Relaxed structures from a DFT study of N on O's site near the interface of SiO2 on the polar faces of GaN

They can include metastable forms and reference structures, such as a clean host or a free molecule. Learned potentials proposed many of the starting structures, and made any amorphous part.

A periodic cell (Ga79H6N76O72Si33, net moment 1 μB), relaxed in HSE06:
266
Lattice="11.4786 0 0 -0.4415 11.4701 0 0.483 -0.349 25.1699" pbc="T T T"
N 8.468 7.231 0.512
N 2.307 8.848 0.454
N 5.421 8.058 0.613
N 9.393 4.186 0.686
N 6.259 4.886 0.739
N 3.24 5.749 0.707
N 0.127 6.486 0.711
N 1.913 0.463 0.846
N 1.022 3.476 0.847
N 10.718 9.571 0.842
N 7.72 10.391 0.825
N 4.569 11.107 0.778
N 10.335 1.192 0.901
N 7.2 1.923 0.881
N 4.105 2.709 0.949
Ga 4.081 9.373 1.235
Ga 8.025 5.436 1.258
Ga 5.016 6.231 1.344
Ga 1.89 7.069 1.271
Ga 10.268 7.743 1.263
Ga 7.188 8.581 1.315
Ga 1.042 10.097 1.33
Ga 6.71 0.117 1.384
Ga 3.738 0.867 1.402
Ga 8.98 2.429 1.419
Ga 2.781 4 1.424
Ga 11.132 4.742 1.36
Ga 0.588 1.704 1.494
Ga 5.876 3.182 1.512
Ga 9.459 10.901 1.497
N 8.066 5.503 3.244
N 1.898 7.049 3.249
N 10.256 7.78 3.245
N 11.15 4.729 3.314
N 4.997 6.268 3.288
N 7.191 8.548 3.264
N 4.091 9.295 3.253
N 1.028 10.076 3.29
N 6.768 0.131 3.362
N 3.667 0.909 3.38
N 0.586 1.683 3.415
N 8.955 2.444 3.373
N 5.87 3.197 3.427
N 2.775 3.988 3.358
N 9.421 10.85 3.415
Ga 3.225 5.78 3.935
Ga 0.123 6.525 3.903
Ga 8.507 7.27 3.925
Ga 5.418 8.053 3.93
Ga 2.352 8.816 3.94
Ga 10.747 9.547 3.946
Ga 4.548 11.08 3.941
Ga 1.91 0.384 3.98
Ga 10.29 1.179 4.016
Ga 7.194 1.906 4.005
Ga 4.086 2.69 4.009
Ga 1.007 3.48 3.988
Ga 9.378 4.243 3.953
Ga 6.319 5.002 3.962
Ga 7.637 10.326 3.972
N 1.89 0.383 5.93
N 7.176 1.922 5.943
N 1 3.466 5.921
N 9.372 4.247 5.905
N 6.307 5.006 5.913
N 3.233 5.768 5.884
N 0.128 6.524 5.874
N 8.506 7.28 5.89
N 5.432 8.049 5.9
N 2.348 8.828 5.901
N 10.747 9.559 5.899
N 7.639 10.323 5.927
N 4.548 11.09 5.921
N 10.286 1.167 5.964
N 4.081 2.702 5.958
Ga 3.655 0.894 6.544
Ga 8.94 2.455 6.531
Ga 5.862 3.222 6.549
Ga 2.753 4 6.549
Ga 11.148 4.733 6.522
Ga 1.908 7.038 6.5
Ga 10.27 7.792 6.53
Ga 9.416 10.822 6.541
Ga 6.755 0.131 6.556
Ga 0.594 1.677 6.562
Ga 8.054 5.512 6.579
Ga 4.987 6.272 6.565
Ga 7.192 8.548 6.568
Ga 4.115 9.313 6.565
Ga 1.014 10.081 6.574
N 1.927 7.042 8.429
N 6.766 0.138 8.517
N 3.643 0.9 8.501
N 0.606 1.669 8.52
N 8.922 2.454 8.46
N 5.846 3.23 8.498
N 2.718 4.011 8.49
N 11.139 4.715 8.467
N 8.032 5.51 8.547
N 4.99 6.27 8.529
N 10.262 7.797 8.486
N 7.199 8.556 8.533
N 4.128 9.312 8.546
N 1.014 10.089 8.549
N 9.434 10.81 8.492
Ga 10.268 1.173 9.007
Ga 4.05 2.728 9.049
Ga 0.157 6.519 8.993
Ga 7.164 1.947 9.12
Ga 9.371 4.221 9.12
Ga 2.333 8.793 9.133
Ga 4.547 11.132 9.112
Ga 1.908 0.394 9.214
Ga 0.976 3.462 9.174
Ga 6.265 4.984 9.232
Ga 3.215 5.772 9.169
Ga 8.511 7.283 9.193
Ga 5.462 8.023 9.197
Ga 10.747 9.542 9.2
Ga 7.673 10.341 9.161
N 10.232 1.184 10.885
N 3.985 2.759 10.935
N 0.218 6.521 10.861
N 7.122 1.956 11.07
N 9.352 4.207 11.06
N 3.225 5.767 11.093
N 2.37 8.801 11.083
N 7.738 10.37 11.112
N 4.532 11.151 11.098
N 0.895 3.433 11.197
N 6.214 4.957 11.247
N 8.505 7.274 11.174
N 5.483 8.052 11.218
N 10.789 9.486 11.241
N 1.927 0.405 11.277
Ga 4.126 9.341 11.453
Ga 11.099 4.843 11.595
Ga 6.795 0.161 11.691
Ga 3.744 1.048 11.716
Ga 0.436 1.578 11.676
Ga 8.919 2.415 11.652
Ga 5.716 3.12 11.71
Ga 10.345 7.598 11.656
Ga 9.536 10.908 11.669
Ga 2.714 3.999 11.776
Ga 8.017 5.451 11.763
Ga 1.892 7 11.771
Ga 7.265 8.625 11.883
Ga 1.093 10.032 11.914
Ga 4.91 6.27 11.951
O 10.626 6.038 13.053
O 10.939 0.315 13.176
O 4.87 2.069 13.2
H 2.718 3.933 13.306
H 1.675 6.94 13.286
O 6.63 -0.142 13.435
O 8.942 1.996 13.416
O 8.181 5.316 13.555
O 7.372 8.963 13.678
O 1.473 9.766 13.662
O 4.779 6.385 13.778
Si 9.813 0.928 14.239
Si 9.6 5.578 14.239
Si 7.049 10.381 14.399
O 8.476 11.137 14.746
Si 4.941 2.437 14.802
O 6.048 3.639 14.887
O 3.156 8.079 14.929
Si 2.375 9.492 14.95
O 10.126 4.249 14.969
O 3.529 10.642 14.982
Si 3.922 6.67 15.115
O 3.494 2.927 15.329
O 2.802 5.491 15.311
O 9.616 6.817 15.283
O 10.579 1.679 15.45
O 5.401 1.212 15.736
O 0.966 3.505 15.683
O 6.085 10.269 15.715
Si 10.88 3.2 15.928
Si 2.474 4.033 15.924
O 7.371 5.821 16.047
Si 4.716 11.098 15.988
Si 6.768 4.299 16.179
O 1.519 9.56 16.307
Si 8.516 6.926 16.447
O 4.783 6.762 16.53
O 7.888 3.275 16.719
O 8.18 8.502 16.669
O 10.494 9.845 16.869
O 5.62 4.43 17.318
O 10.338 3.331 17.468
O 2.601 4.136 17.509
Si 0.49 9.59 17.518
Si 9.015 9.629 17.493
O 4.205 10.847 17.503
O 8.117 10.959 17.689
Si 5.265 5.925 17.854
O 9.11 6.457 17.877
Si 8.814 3.188 18.052
O 0.548 8.185 18.341
O 0.889 10.808 18.529
O 6.597 6.415 18.692
O 8.57 1.804 18.836
Si 2.736 4.872 18.918
O 4.055 5.82 18.914
Si 4.863 -0.167 19.041
Si 8.003 0.305 18.985
O 9.363 9.183 19.018
O 6.417 0.251 19.131
O 8.355 4.348 19.097
Si 8.128 5.955 19.067
O 1.454 5.81 19.224
O 3.995 1.164 19.361
Si 0.989 7.302 19.627
O 2.885 3.657 19.948
O 4.015 10.029 20.001
Si 1.176 -0.137 20.058
O 1.614 1.403 20.28
Si 3.088 2.112 20.326
O 2.259 8.026 20.319
O 8.12 11.057 20.345
Si 9.417 10.093 20.358
O 8.594 6.603 20.465
O 10.677 11.089 20.483
O 11.213 7.146 20.661
Si 2.861 9.38 20.954
O 1.67 10.465 21.045
Si 9.751 7.363 21.302
O 9.441 8.948 21.481
O 3.832 2.244 21.753
O 5.477 0.266 21.94
O 3.304 9.026 22.498
Si 4.836 1.496 22.76
O 9.653 6.793 22.84
N 5.839 8.76 22.861
Ga 5.925 10.555 22.861
O 4.971 4.561 23.474
O 11.064 4.61 23.523
O 1.22 7.6 23.467
O 9.87 2.207 23.606
O 6.003 2.267 23.564
O 8.386 4.346 23.604
O 2.357 5.011 23.566
O 7.826 -0.29 23.66
O 1.2 1.154 23.734
O 7.002 6.485 23.693
O 4.252 6.96 23.804
O 8.182 8.634 23.826
Si 2.334 8.683 23.81
O 9.931 10.619 23.847
O 3.818 0.786 23.857
Ga 0.798 5.878 23.927
O 1.601 10.141 23.903
Si 9.823 3.747 24.032
Ga 6.621 4.019 23.96
Si 8.525 7.051 23.962
Si 5.763 7.53 24.011
Ga 10.929 0.863 24.106
Si 3.794 5.403 24.085
Si 2.371 0.211 24.257
Si 8.459 10.161 24.252
H 7.627 1.544 25.029
H 1.516 3.069 24.997
H 11.16 9.35 24.998
H 4.692 2.344 25.106

A periodic cell (Ga79H6N76O72Si33, charge -1), relaxed in HSE06:
266
Lattice="11.4786 0 0 -0.4415 11.4701 0 0.483 -0.349 25.1699" pbc="T T T"
H 4.109 2.696 0.045
N 8.483 7.24 0.482
N 9.452 4.209 0.707
N 1.957 0.408 0.813
N 6.309 4.851 0.773
N 0.192 6.506 0.775
N 5.455 7.932 0.778
N 10.767 9.574 0.825
N 4.62 11.135 0.773
N 10.362 1.179 0.885
N 7.253 1.921 0.913
N 1.06 3.441 0.896
N 3.246 5.676 0.857
N 2.395 8.783 0.947
N 7.734 10.348 0.886
N 4.145 2.678 1.063
Ga 8.063 5.446 1.254
Ga 10.305 7.745 1.262
Ga 4.126 9.327 1.306
Ga 6.781 0.122 1.447
Ga 9.039 2.445 1.419
Ga 11.191 4.753 1.38
Ga 5.04 6.146 1.446
Ga 1.943 7.055 1.427
Ga 7.218 8.528 1.362
Ga 1.112 10.036 1.375
Ga 3.74 0.848 1.472
Ga 0.631 1.651 1.472
Ga 9.49 10.879 1.481
Ga 5.92 3.166 1.558
Ga 2.801 3.946 1.554
N 11.183 4.72 3.347
N 8.097 5.497 3.266
N 10.286 7.774 3.266
N 7.23 8.527 3.318
N 6.795 0.128 3.407
N 3.698 0.876 3.434
N 0.617 1.666 3.414
N 8.992 2.439 3.385
N 5.023 6.232 3.386
N 1.926 6.995 3.409
N 4.177 9.314 3.36
N 1.031 10.088 3.367
N 9.446 10.842 3.418
N 5.906 3.18 3.478
N 2.8 3.951 3.469
Ga 2.39 8.814 3.928
Ga 1.924 0.37 4.024
Ga 10.323 1.164 4.017
Ga 7.24 1.901 4.033
Ga 1.017 3.456 4.024
Ga 9.411 4.239 3.965
Ga 6.362 4.986 4.009
Ga 3.254 5.748 4.029
Ga 0.143 6.514 3.957
Ga 8.546 7.257 3.955
Ga 5.458 8.033 3.982
Ga 10.769 9.542 3.974
Ga 7.672 10.31 3.99
Ga 4.589 11.068 4.023
Ga 4.125 2.662 4.06
N 9.396 4.241 5.928
N 0.138 6.516 5.933
N 8.531 7.271 5.926
N 2.374 8.828 5.933
N 10.761 9.552 5.935
N 1.911 0.386 5.976
N 10.31 1.161 5.978
N 7.208 1.916 5.975
N 4.108 2.69 6.009
N 1.012 3.455 5.962
N 6.339 4.994 5.961
N 3.261 5.752 5.97
N 5.461 8.034 5.958
N 7.663 10.317 5.953
N 4.576 11.092 5.991
Ga 8.97 2.452 6.549
Ga 1.929 7.041 6.522
Ga 6.788 0.127 6.588
Ga 3.673 0.888 6.586
Ga 0.609 1.67 6.594
Ga 5.89 3.214 6.58
Ga 2.768 3.986 6.584
Ga 11.166 4.727 6.556
Ga 8.083 5.504 6.609
Ga 5.017 6.26 6.609
Ga 10.289 7.789 6.564
Ga 7.218 8.542 6.594
Ga 4.134 9.301 6.591
Ga 1.038 10.072 6.59
Ga 9.438 10.82 6.559
N 6.786 0.14 8.548
N 3.654 0.901 8.538
N 8.942 2.458 8.482
N 5.863 3.232 8.53
N 2.725 4.01 8.525
N 11.153 4.715 8.504
N 1.942 7.045 8.461
N 10.275 7.799 8.52
N 9.45 10.817 8.514
N 0.616 1.671 8.554
N 8.05 5.508 8.579
N 5.008 6.269 8.572
N 7.218 8.557 8.563
N 4.144 9.311 8.579
N 1.028 10.09 8.577
Ga 10.28 1.175 9.032
Ga 0.174 6.522 9.017
Ga 7.183 1.951 9.135
Ga 4.062 2.73 9.064
Ga 9.387 4.223 9.148
Ga 4.562 11.131 9.124
Ga 1.916 0.394 9.235
Ga 0.987 3.463 9.206
Ga 3.228 5.774 9.191
Ga 8.527 7.282 9.214
Ga 5.478 8.025 9.22
Ga 2.348 8.795 9.154
Ga 10.758 9.547 9.216
Ga 7.693 10.341 9.176
Ga 6.281 4.987 9.26
N 10.238 1.194 10.911
N 3.986 2.771 10.944
N 0.227 6.53 10.886
N 7.132 1.969 11.082
N 9.361 4.216 11.091
N 3.233 5.775 11.117
N 2.382 8.809 11.11
N 7.75 10.377 11.124
N 4.538 11.162 11.107
N 0.899 3.442 11.234
N 8.516 7.276 11.19
N 5.491 8.059 11.244
N 1.93 0.414 11.3
N 6.218 4.971 11.278
N 10.788 9.497 11.252
Ga 4.138 9.353 11.47
Ga 11.106 4.858 11.622
Ga 6.803 0.171 11.678
Ga 3.748 1.057 11.715
Ga 0.44 1.587 11.705
Ga 8.924 2.425 11.672
Ga 5.721 3.134 11.71
Ga 10.353 7.611 11.676
Ga 9.543 10.918 11.69
Ga 2.724 4.009 11.794
Ga 8.022 5.46 11.783
Ga 1.9 7.008 11.794
Ga 7.277 8.627 11.88
Ga 1.09 10.039 11.91
Ga 4.908 6.285 11.982
O 10.615 6.078 13.071
O 10.936 0.343 13.205
O 4.875 2.105 13.183
H 2.739 3.951 13.325
H 1.679 6.926 13.306
O 6.628 -0.163 13.412
O 8.924 2.011 13.435
O 8.174 5.329 13.576
O 7.411 8.951 13.672
O 1.37 9.732 13.662
O 4.72 6.44 13.808
Si 9.798 0.945 14.258
Si 9.591 5.613 14.255
Si 7.054 10.366 14.375
O 8.459 11.146 14.742
Si 4.937 2.486 14.774
O 3.504 10.65 14.825
O 6.006 3.716 14.867
Si 2.314 9.525 14.929
O 10.145 4.285 14.958
O 3.059 8.095 14.982
Si 3.853 6.699 15.145
O 3.487 2.925 15.332
O 2.768 5.486 15.345
O 9.577 6.851 15.295
O 10.532 1.704 15.483
O 5.445 1.228 15.626
O 6.044 10.239 15.649
O 0.955 3.485 15.685
Si 4.697 11.121 15.83
Si 10.861 3.227 15.936
Si 2.458 4.017 15.941
O 7.272 5.934 16.014
Si 6.714 4.4 16.155
O 1.468 9.698 16.282
Si 8.443 7.007 16.423
O 4.695 6.809 16.566
O 8.121 8.585 16.626
O 7.871 3.411 16.68
O 10.383 10 16.726
O 5.565 4.481 17.298
O 4.132 10.94 17.318
Si 0.341 9.631 17.41
Si 8.936 9.754 17.415
O 10.309 3.407 17.465
O 2.579 4.079 17.529
O 7.996 11.053 17.604
Si 5.167 5.95 17.878
O 8.999 6.529 17.86
Si 8.773 3.282 18.026
O 0.221 8.115 18.022
O 0.727 10.76 18.52
O 6.492 6.448 18.715
Si 4.77 0.007 18.821
O 8.515 1.888 18.77
Si 7.908 0.403 18.911
Si 2.618 4.874 18.917
O 3.949 5.81 18.925
O 9.337 9.344 18.936
O 6.318 0.408 19.012
O 3.916 1.361 19.07
O 8.304 4.419 19.089
O 1.299 5.809 19.085
Si 8.038 6.02 19.059
Si 0.799 7.337 19.332
O 2.125 8.187 19.639
O 3.862 10.239 19.741
O 2.733 3.699 20.007
Si 1.096 -0.149 20.052
Si 3.096 2.139 20.245
O 1.663 1.347 20.281
Si 9.332 10.217 20.308
O 8.026 11.159 20.257
O 8.518 6.692 20.433
O 11.027 -0.252 20.493
O 11.14 7.279 20.522
Si 2.76 9.367 20.536
O 1.541 10.343 20.97
Si 9.688 7.469 21.239
O 9.351 9.047 21.405
O 4.053 2.165 21.54
O 3.353 8.629 21.794
O 5.264 -0.014 22.391
Si 4.907 1.502 22.752
O 9.581 6.911 22.775
O 6.273 2.192 23.318
Si 3.056 8.652 23.395
O 1.2 0.78 23.625
O 10.097 2.353 23.575
O 11.065 4.888 23.593
O 1.795 7.616 23.591
O 8.429 4.416 23.661
O 2.321 4.774 23.745
O 6.908 6.581 23.652
O 2.444 10.15 23.75
O 4.863 4.075 23.826
O 4.35 6.534 23.754
O 8.054 8.665 23.828
O 9.758 10.686 23.81
O 3.749 1.251 23.945
Si 8.457 7.096 23.927
N 4.771 8.867 23.864
Ga 5.384 10.602 23.886
O 7.135 11.118 23.875
Ga 6.677 3.897 23.977
Si 9.919 3.873 24.047
Ga 0.993 6 23.999
Ga 10.94 0.853 24.084
Si 2.547 0.177 24.209
Si 5.6 7.464 24.202
Si 3.775 5.126 24.257
Si 8.329 10.177 24.286
H 1.627 3.13 25.047
H 11.231 9.327 24.979
H 7.656 1.506 25.063

A periodic cell (Ga79H6N76O72Si33, charge +3), relaxed in HSE06:
266
Lattice="11.4786 0 0 -0.4415 11.4701 0 0.483 -0.349 25.1699" pbc="T T T"
N 8.438 7.114 0.444
N 2.306 8.862 0.43
N 4.564 11.098 0.599
N 9.406 4.165 0.723
N 6.262 4.844 0.733
N 3.23 5.745 0.672
N 0.137 6.478 0.696
N 5.415 7.992 0.651
N 7.684 10.3 0.705
N 1.869 0.464 0.821
N 10.284 1.156 0.839
N 1.004 3.459 0.832
N 10.688 9.537 0.771
N 7.191 1.915 0.932
N 4.102 2.709 0.954
Ga 10.259 7.71 1.235
Ga 4.048 9.334 1.244
Ga 1.882 7.071 1.275
Ga 7.219 8.488 1.278
Ga 1.005 10.091 1.306
Ga 6.737 0.096 1.404
Ga 3.675 0.882 1.378
Ga 2.754 3.99 1.424
Ga 11.156 4.745 1.39
Ga 8.022 5.378 1.365
Ga 4.985 6.157 1.389
Ga 9.432 10.852 1.436
Ga 0.535 1.69 1.481
Ga 8.98 2.399 1.46
Ga 5.861 3.15 1.558
N 1.897 7.036 3.238
N 10.241 7.754 3.211
N 7.194 8.512 3.219
N 4.09 9.299 3.206
N 6.746 0.093 3.33
N 3.667 0.873 3.328
N 2.762 3.97 3.349
N 11.146 4.715 3.322
N 8.053 5.467 3.286
N 4.986 6.237 3.3
N 1.009 10.057 3.256
N 0.565 1.663 3.393
N 8.952 2.419 3.386
N 5.858 3.175 3.447
N 9.397 10.823 3.353
Ga 0.116 6.515 3.914
Ga 8.507 7.249 3.942
Ga 5.418 8.035 3.919
Ga 2.336 8.807 3.933
Ga 10.728 9.526 3.929
Ga 1.892 0.362 3.966
Ga 10.281 1.14 4.022
Ga 7.189 1.88 4.019
Ga 4.069 2.666 4.016
Ga 0.996 3.455 3.999
Ga 9.386 4.213 3.99
Ga 6.303 4.974 4.014
Ga 3.205 5.757 3.957
Ga 7.633 10.288 3.965
Ga 4.534 11.064 3.97
N 1.887 0.366 5.907
N 7.171 1.896 5.939
N 0.995 3.445 5.922
N 9.371 4.226 5.92
N 6.298 4.987 5.937
N 3.225 5.749 5.893
N 0.123 6.509 5.873
N 8.501 7.261 5.887
N 5.425 8.033 5.878
N 2.345 8.815 5.883
N 10.739 9.541 5.874
N 7.631 10.302 5.904
N 4.541 11.074 5.915
N 10.281 1.139 5.955
N 4.07 2.677 5.951
Ga 8.937 2.43 6.546
Ga 11.149 4.716 6.539
Ga 1.902 7.027 6.507
Ga 10.266 7.78 6.538
Ga 9.409 10.799 6.548
Ga 6.753 0.108 6.571
Ga 3.643 0.874 6.561
Ga 0.588 1.654 6.571
Ga 5.854 3.195 6.566
Ga 2.746 3.977 6.563
Ga 8.053 5.494 6.602
Ga 4.98 6.259 6.582
Ga 7.186 8.531 6.574
Ga 4.11 9.296 6.573
Ga 1.005 10.067 6.573
N 1.925 7.033 8.439
N 6.763 0.121 8.516
N 3.639 0.884 8.504
N 0.604 1.653 8.519
N 8.92 2.438 8.463
N 5.842 3.212 8.502
N 2.714 3.995 8.505
N 11.141 4.701 8.48
N 4.985 6.258 8.541
N 10.261 7.785 8.487
N 7.195 8.54 8.525
N 4.126 9.3 8.539
N 1.011 10.079 8.543
N 9.432 10.792 8.486
N 8.031 5.495 8.553
Ga 10.265 1.154 9.019
Ga 0.15 6.507 8.998
Ga 7.164 1.929 9.136
Ga 4.053 2.706 9.062
Ga 9.368 4.204 9.136
Ga 2.333 8.794 9.136
Ga 4.546 11.119 9.129
Ga 1.903 0.382 9.238
Ga 0.969 3.438 9.194
Ga 6.266 4.966 9.247
Ga 3.211 5.757 9.165
Ga 8.508 7.27 9.204
Ga 5.461 8.017 9.212
Ga 10.745 9.531 9.215
Ga 7.672 10.325 9.17
N 10.232 1.174 10.888
N 3.988 2.747 10.946
N 0.22 6.515 10.871
N 7.123 1.947 11.076
N 9.357 4.199 11.07
N 3.224 5.759 11.121
N 2.376 8.806 11.091
N 7.741 10.358 11.109
N 4.534 11.144 11.106
N 0.893 3.419 11.229
N 8.508 7.262 11.171
N 5.485 8.046 11.218
N 10.79 9.479 11.249
N 1.929 0.401 11.284
N 6.218 4.943 11.251
Ga 4.137 9.338 11.487
Ga 11.095 4.836 11.623
Ga 6.804 0.151 11.701
Ga 3.749 1.036 11.747
Ga 0.422 1.55 11.73
Ga 8.921 2.404 11.664
Ga 5.724 3.108 11.738
Ga 1.894 7.013 11.721
Ga 10.338 7.596 11.682
Ga 9.534 10.902 11.681
Ga 2.718 3.975 11.756
Ga 8.019 5.444 11.777
Ga 7.273 8.614 11.89
Ga 1.087 10.038 11.935
Ga 4.939 6.267 11.962
O 10.641 6.062 13.062
O 10.976 0.349 13.173
O 4.869 2.07 13.212
H 2.747 3.936 13.308
H 1.674 6.969 13.273
O 6.648 -0.165 13.437
O 8.949 1.99 13.421
O 8.195 5.33 13.562
O 7.406 8.943 13.673
O 1.461 9.767 13.676
O 4.825 6.396 13.774
Si 9.832 0.935 14.25
Si 9.612 5.588 14.256
Si 7.086 10.362 14.395
O 8.52 11.114 14.714
Si 4.953 2.435 14.825
O 6.052 3.644 14.897
O 10.155 4.247 14.941
O 3.125 8.049 14.858
Si 2.381 9.484 14.954
O 3.561 10.605 14.971
Si 3.928 6.664 15.088
O 2.803 5.471 15.195
O 9.635 6.819 15.303
O 3.506 2.93 15.354
O 10.577 1.682 15.468
O 5.409 1.192 15.734
O 0.98 3.486 15.664
O 6.127 10.253 15.708
Si 10.891 3.206 15.928
Si 2.471 4.048 15.902
Si 4.752 11.07 15.972
O 7.369 5.856 16.055
Si 6.771 4.329 16.183
O 1.556 9.539 16.329
O 4.746 6.763 16.519
Si 8.527 6.95 16.459
O 7.903 3.319 16.718
O 8.213 8.531 16.679
O 10.533 9.857 16.904
O 5.619 4.457 17.322
O 10.353 3.372 17.463
O 2.562 4.287 17.471
Si 0.527 9.584 17.544
Si 9.047 9.649 17.514
O 4.271 10.788 17.491
O 8.147 10.979 17.704
Si 5.263 5.951 17.854
O 9.113 6.49 17.897
Si 8.829 3.228 18.048
O 0.581 8.182 18.377
O 0.944 10.787 18.567
O 6.594 6.445 18.696
O 8.584 1.845 18.826
Si 2.742 4.927 18.919
O 4.062 5.87 18.929
Si 4.915 -0.19 19.011
Si 8.036 0.344 18.989
O 8.364 4.376 19.11
Si 8.123 5.978 19.07
O 9.388 9.207 19.05
O 6.448 0.273 19.166
O 4.003 1.126 19.28
O 1.472 5.834 19.346
Si 1.004 7.339 19.688
O 2.933 3.652 19.871
O 4.088 10.034 20.018
Si 1.233 -0.132 20.081
Si 3.123 2.106 20.222
O 1.642 1.424 20.263
O 2.259 8.081 20.399
Si 9.442 10.138 20.374
O 8.194 11.149 20.355
O 8.578 6.613 20.495
O 10.756 11.053 20.558
O 11.203 7.218 20.716
Si 2.931 9.427 20.98
O 1.777 10.547 21.097
Si 9.718 7.426 21.296
O 9.369 8.993 21.515
O 3.941 2.229 21.624
O 5.332 0.055 22.332
O 3.381 9.045 22.547
Si 4.782 1.505 22.748
O 9.604 6.907 22.874
O 4.956 4.574 23.443
O 7.568 8.985 23.447
O 6.004 2.264 23.534
O 11.058 4.688 23.546
O 2.352 5.064 23.508
O 1.199 7.668 23.469
N 6.26 9.009 23.493
O 9.768 2.287 23.597
O 6.989 6.498 23.594
O 1.088 1.182 23.705
O 8.475 4.612 23.732
O 4.298 6.979 23.74
O 9.771 10.664 23.69
Si 2.326 8.743 23.782
Ga 5.52 10.831 23.841
O 7.677 0.037 23.886
O 3.673 1.052 23.914
Ga 0.824 5.946 23.914
Si 8.575 6.308 23.922
O 1.613 10.206 23.863
Ga 10.829 0.887 24.042
Ga 6.523 3.957 24.024
Si 9.908 3.773 24.116
Si 3.78 5.423 24.053
Si 5.781 7.426 24.105
Si 2.29 0.286 24.234
Si 8.299 10.388 24.174
H 11.145 9.278 24.923
H 1.497 3.062 24.981
H 7.645 1.515 25.079
H 4.648 2.346 25.111
